DFT results

* MgSrPF in P4/nmm, no. 129: SCAN+rVV10 average volume per atom 19.5 A^3/atom
* W3Co2Al3 in P-62m, +2.4% biaxial strain in the (11-20) plane: HISS average volume per atom 14.3 A^3/atom